Calculated properties

Al2 Au1 Ni3 [P6/mmm, No. 191] by EV93 → density of states within about 0.2 eV of the Fermi level 0.680 states/eV per atom
B4 Ga3 O12 Y1 [R32, No. 155], at 16 GPa by GGA-PBEsol (remark: doubtful) → hole mass (harmonic mean over directions) 3.949 m_e
Ge3 Sr1 Te4 [Pm, No. 6] by r2SCAN-L → formation energy -0.49 eV per atom
Ge3SiC4 [P-6m2], -2% uniaxial strain along [11-20] by HSE → calculated band gap 2.32 eV